Calculated properties

Q: What does r2SCAN+SOC give for a neutral C interstitial in IrPd2Zn5 (I4/mmm) (32-atom cell)?
A: The average DOS within approximately ±0.4 eV of the Fermi level is 0.275 states/eV per atom.